DFT results

[r2SCAN with HSE06 band edges + a polaron self-interaction correction] Si₂ON₂ in Cmc2₁, orthorhombic, substitutional Zn on the Si site (ZnSi) (remark: an unsure finite-size correction; such peaks were too low in GaN): emission peak if radiative (electron capture at charge -1) = 3.18 eV
[r2SCAN with HSE06 band edges] 3C-SiC in F-43m, interstitial Ar (remark: the carriers may be the host's own; a lower state may be missing; such peaks were too low in GaN): emission peak if radiative (hole capture at charge +1) = 1.09 eV